r²SCAN+rVV10 predicts that the band of the symmetric C-H stretch of CH3 bonded to C (mixed with the antisymmetric C-H stretch of CH3 bonded to N; one mode per cell) at the reacting site before the step O-Hf(NEtMe)(OH)2* + H2O → O-Hf(OH)3* + HNEtMe (earlier: Hf(NEtMe)4 binds at O-H and loses NEtMe as HNEtMe, then H2O replaces the grafted group's NEtMe with OH, releasing HNEtMe (twice)) on α-cristobalite SiO2(101) with a single-silanol density of 4.9 nm⁻² (A_cell = 1.6 nm²) (remark: such values missed their lab check in r2SCAN+rVV10) has a harmonic vibrational wavenumber ν̃ of 3018 cm^-1 and an anharmonic vibrational frequency in the Morse approximation of 2889 cm^-1.